| compound | space group | system | theory | remark | result |
|---|---|---|---|---|---|
| LaZnAs | #194 | - | optPBE-vdW | without LO-TO splitting | top zone-centre optical mode 220 cm^-1 |
| InGaPSb | Pm | - | DFT (PBEsol) | - | atomic volume 26.8 Å^3/atom |
| KAg2 | #74 | - | HSE06 hybrid DFT | - | density of states N(E) averaged over approximately E_F ± 0.2 eV 0.314 states/eV per atom; polycrystalline shear modulus in the Voigt-Reuss-Hill approximation 10.25 GPa; polycrystalline Young's modulus (Hill) 26.89 GPa; ν_VRH 0.312; longitudinal wave velocity of the polycrystalline aggregate 2.735 km s⁻¹; polycrystalline shear wave velocity 1.431 km s⁻¹ |
| AgAlTe2 | #122 | - | r2SCAN meta-GGA | - | static ε_r 9.5 |
| Y3AlN | #221 | - | HSE06 hybrid DFT | without LO-TO splitting | top zone-centre optical mode 427 cm^-1 |
| CaScPt2Ga2 | #164 | constrained to the SrScPt2Ga2 lattice | r2SCAN meta-GGA | - | mean NN distance 2.738 angstrom; ⟨d⟩ from the Ca site to its 14 NNs 3.422 angstrom |
| GaAl3N4 | Cm | -0.5% biaxial strain in the (001) plane | r2SCAN meta-GGA | - | maximum distance from Ga to its first-shell neighbors 1.951 angstrom; lattice strain Δd/d_0 of the (001) planes 0.337 % |
| monoclinic ZrMo2O8 | #15 | +2% strain applied along the [100] axis | r2SCAN meta-GGA | - | E_strain 1.509 meV atom⁻¹; axial stress under uniaxial loading (tensile positive) 1.882 GPa |